Computed values

r2SCAN meta-GGA predicts that Pd2PtAs (Cmcm) has a Vzz(As) of 1.29 ×10²¹ V/m², an asymmetry parameter of the electric field gradient at As of 0.24, a magnitude of the As quadrupole coupling constant of 9.67 MHz and a highest As NQR frequency of 4.88 MHz.
r2SCAN meta-GGA predicts that V4AlC2Sb (P-6m2) has a Vzz(Al) of -3.98 ×10²¹ V/m², an asymmetry parameter of the electric field gradient at Al of 0.01, a magnitude of the Al quadrupole coupling constant of 14.1 MHz, a highest Al NQR frequency of 4.23 MHz, a Vzz(C) of 0.19 ×10²¹ V/m² and an asymmetry parameter of the electric field gradient at C of 0.03.